First-principles data

diamond cubic Si (space group No. 227), substitutional Sb impurity | r2SCAN with HSE06 band edges (remark: a further charge may be stable; this method missed its lab check) | highest thermodynamically stable charge state 1 e | lowest stable defect charge state 0.00 e
BN (space group No. 216), substitutional Sb impurity at the B site | r2SCAN with HSE06 band edges (remark: a further charge may be stable) | highest thermodynamically stable charge state 2 e | lowest stable defect charge state 0.00 e
an adatom of F on free-standing monolayer 1T-PtS2 | HSE06 | q_max (stable charge states) 1 e | lowest thermodynamically stable charge state -1 e
ZnTe (space group No. 216), substitutional Re impurity at the Zn site | r2SCAN+rVV10 with HSE06 band edges (remark: a further charge may be stable; a charge may not be stable) | highest thermodynamically stable charge state 2 e
HfZrO4 (space group No. 65), Si at an interstitial site | r2SCAN with HSE06 band edges (remark: a lower state may be missing; a further charge may be stable) | highest thermodynamically stable charge state 4 e | lowest stable defect charge state -4 e
MgZnO2 (space group No. 26), substitutional As impurity at the Zn site, ordered alloy | r2SCAN with HSE06 band edges (remark: a further charge may be stable) | highest thermodynamically stable charge state 3 e | lowest stable defect charge state 1 e
c-In2O3, F at an interstitial site | HSE06 (remark: a lower state may be missing; the carriers may be the host's own; a charge may not be stable; a further charge may be stable; this method missed its lab check) | highest thermodynamically stable charge state 1 e
zinc blende SiC, Mo at an interstitial site | r2SCAN with HSE06 band edges (remark: a lower state may be missing; a further charge may be stable; a charge may not be stable) | highest thermodynamically stable charge state 4 e
ZnInGaO4 (space group No. 160), substitutional B impurity at the Ga site | HSE06 (remark: the carriers may be the host's own; a charge may not be stable) | highest thermodynamically stable charge state 2 e
an adatom of H on free-standing monolayer SnSe (puckered) | HSE06 | q_max (stable charge states) 1 e | lowest thermodynamically stable charge state -1 e
hexagonal MoSi2, substitutional Te impurity at the Si site | DD-RSH-CAM (remark: a further charge may be stable; this method missed its lab check) | highest thermodynamically stable charge state 2 e | lowest stable defect charge state 0.00 e
cubic AlAs, Ru at an interstitial site | HSE06 (remark: a lower state may be missing; this method missed its lab check) | highest thermodynamically stable charge state 2 e | lowest stable defect charge state 0.00 e
polar orthorhombic ZrO2, substitutional Bi impurity at the Zr site | DD-RSH-CAM (remark: this method missed its lab check) | highest thermodynamically stable charge state 1 e | lowest stable defect charge state -1 e
B4C (space group No. 8), substitutional Cl impurity at the C site, at the 2a Wyckoff position with 4 B nearest neighbours, average distance 1.56 Å | DD-RSH-CAM | highest thermodynamically stable charge state 3 e
zinc-blende CdS (space group F-43m), interstitial P | HSE06 (remark: a lower state may be missing; a further charge may be stable; this method missed its lab check) | highest thermodynamically stable charge state 3 e
zinc blende ZnSe (space group No. 216), substitutional Fe impurity at the Zn site | r2SCAN with HSE06 band edges (remark: this method missed its lab check) | highest thermodynamically stable charge state 1 e
tetragonal BaTiO3, substitutional Sn impurity at the Ba site | HSE06 (remark: the perfect host is probably unstable at 0 K; a further charge may be stable) | highest thermodynamically stable charge state 2 e | lowest stable defect charge state 0.00 e
trigonal Te (space group No. 152), Mg at an interstitial site | DD-RSH-CAM (remark: a further charge may be stable; a lower state may be missing; this method missed its lab check) | highest thermodynamically stable charge state 2 e | lowest stable defect charge state 0.00 e
ZB InP, Si at an interstitial site | HSE06 (remark: a lower state may be missing; a charge may not be stable; the guest may have taken a host atom's site; a further charge may be stable; this method missed its lab check) | highest thermodynamically stable charge state 4 e
In3AlAs4 (space group P-43m), interstitial P, an ordered alloy | HSE06 (remark: a lower state may be missing; this method missed its lab check) | highest thermodynamically stable charge state 1 e | lowest stable defect charge state 0.00 e
CdI2-type HfS2, As at an interstitial site | r2SCAN+rVV10 with HSE06 band edges (remark: a lower state may be missing; the guest may have taken a host atom's site; a charge may not be stable; a further charge may be stable) | highest thermodynamically stable charge state 3 e
wurtzite CdSe, Mg at an interstitial site | r2SCAN+rVV10 with HSE06 band edges (remark: a further charge may be stable; a lower state may be missing) | highest thermodynamically stable charge state 2 e | lowest stable defect charge state 0.00 e
2H-WS2 (space group No. 194), substitutional As impurity at the W site | r2SCAN+rVV10 with HSE06 band edges (remark: a further charge may be stable; this method missed its lab check) | highest thermodynamically stable charge state 0.00 e | lowest stable defect charge state -1 e
MgAl2O4 spinel (space group No. 227), substitutional B impurity at the Mg site | r2SCAN with HSE06 band edges (remark: a further charge may be stable; this method missed its lab check) | highest thermodynamically stable charge state 1 e | lowest stable defect charge state 0.00 e